DFT results

We ran r²SCAN on Au1 Ca2 Zn1 (Amm2) and found that its volume-normalised absorption cross-section of a small spherical particle in water over 400–700 nm is 40 μm²/μm³ and its volume-normalised absorption cross-section of a small spherical particle in water over 700–1350 nm is 4.8 μm²/μm³.

When P5 Sc6 (C2/m) is calculated with r²SCAN, the number of interstitial electrons per formula unit is 0.07.

We ran r²SCAN+rVV10 on In1 P1 S3 Se1 (P1) and found that its elastic stiffness C11 is 45.0 GPa, its elastic stiffness C12 is 8.6 GPa, its elastic stiffness C13 is 24.7 GPa, its elastic stiffness C22 is 39.2 GPa, its elastic stiffness C23 is 23.6 GPa and its elastic stiffness C33 is 37.9 GPa.

We ran r²SCAN on Al12 Pd7 Y2 (P-6) and found that its CIE 1976 lightness is 77, its CIELAB red-green coordinate a* is 2, its CIELAB b* (+ yellow, − blue) is 2 and its C* is 3.